First-principles data

compound & system & functional & smallest bond length d(O–Ru) [Å] & longest O–Ru bond length [Å] & surface–adsorbate O–Ti bond length [Å] \\
\hline
Ru(0001) slab with an ordered (2×2) overlayer of O adatoms in threefold hcp positions (¼ monolayer) & surface O atom (bonded to 3 Ru, and to Ti of the adsorbate; 0.1 Å above the adsorbate-free surface's top heavy atom) beside intact adsorbed Ti(NMe2)4, coverage 0.99 per nm² & r2SCAN+rVV10 & 1.98 & 2.08 & 1.97 \\